DFT results

formula; symmetry; method; remark; E_f [eV per atom]; observed
Pb₄ZnSnHg₂Te₈; C2/m; PBEsol; -; -0.22; -
ordered Hf₀.₅Zr₀.₅ZnGa₂; I4/mmm; PBEsol; -; -0.49; -
WIr₃; Pmmn; PBEsol; -; -0.33; -
InGaB₂As₃Sb; P1; PBEsol; -; 0.15; -
PtAuGa₂; P3̄m1; MACE-MPA-0 (machine-learned potential); -; -0.45; -
ordered Sc₄Te₂.₅S₁.₅Se; P1; r²SCAN; -; -1.70; -
Pd₂NiTe₂; Ibam; r2SCAN+rVV10; -; -0.31; -
ordered Zr₀.₅Ti₀.₅SnTe₄; Cm; HSE06; doubtful: it includes the strain energy of another functional's geometry; -0.56; -
TaWCr₂; P4/mmm; PET-OMat-S (machine-learned potential); -; -0.03; -
Cs4Co2Se3SF2; Cm; r2SCAN+rVV10; doubtful: it includes the strain energy of another functional's geometry; -1.40; -
MnPd₅Ni₆; Pmm2; MACE-MPA-0 (machine-learned potential); -; 0.04; -
Al2Te3; I41md; OFR2; doubtful: it includes the strain energy of another functional's geometry; -0.46; Al2Te3 (phase not stated): formation enthalpy -78 kcal/mol (298 K, combustion microbomb calorimetry)